With DFT-PBEsol, we obtain for SnCuLaS₃ (P2₁/m) ((001) plane strained biaxially by +2%) a static dielectric constant of 23.4.
Calculations on NbMg₂N₃ (Cmcm) with DFT-r2SCAN yield a formation energy of -1.23 eV per atom.